First-principles data

Crystal; Space group; System; Theory; Remark; Result
trigonal PtAu2 intermetallic; P-3m1, no. 164; -; r²SCAN; -; intrinsic resistivity at 300 K 3.9 micro-ohm cm
tetragonal CoAgSn4 intermetallic; P4/mmm, no. 123; -; HSE; doubtful: it includes the strain energy of another functional's geometry; formation energy from the elements 0.15 eV/atom
tetragonal rubidium cesium niobium sulfide (Rb2CsNbS4); I-42m, no. 121; -; RS-DDH; -; theoretical lowest direct band-gap energy E_dir 4.723 eV
LaNaOSe; P4/nmm; -; r2SCAN+D3(BJ); -; static dielectric constant 16.6
tetragonal lanthanum iron silicide (LaFeSi3); I4mm, no. 107; -; GGA-PBEsol; -; "density of states N(E) averaged over approximately E_F ± 0.2 eV 0.442 states/eV per atom; shear modulus (VRH average) 75.36 GPa; Hill Young's modulus E_H 187.7 GPa; stiffness matrix element C11 219.9 GPa; stiffness matrix element C12 62.63 GPa; stiffness matrix element C13 80.80 GPa"
Sr2HfO4; Pbam; +3% biaxial strain in the (001) plane; PET-OMat-S (machine-learned potential); -; "strain energy 18.87 meV atom⁻¹; average in-plane stress (σ_xx + σ_yy)/2 (tensile > 0) 6.326 GPa"
orthorhombic magnesium cadmium telluride (MgCd4Te5); Imm2, no. 44; -; r²SCAN; -; m_e* 0.12 m₀
monoclinic Pd4AuSn intermetallic; C2/m, no. 12; -1.5% uniaxial strain parallel to [001]; HSE; without LO-TO splitting; highest-frequency Γ mode without LO–TO splitting 199 cm^-1
cubic NiCu3 intermetallic; Pm-3m, no. 221; fixed NiPt3 cell; r²SCAN; -; "nearest-neighbor distance averaged over all atoms 2.724 Å; ⟨d⟩ from the Cu site to its 12 NNs 2.724 Å"
monoclinic Ag2In2SSe4Zn; Cm, no. 8; -; PET-OMat-S (machine-learned potential); -; lowest optical phonon frequency at Γ (imaginary shown as negative) 27.55 cm^-1
Cu5InF8; I-4; -; GGA-PBEsol; doubtful; density of states N(E) averaged over approximately E_F ± 0.4 eV 0.288 states/eV per atom
rhombohedral As2BaO11Ta2; R-3m, no. 166; ε_biax = +2.4% in the (11-20) plane; evGW@r2SCAN; -; theoretical E_gap 5.53 eV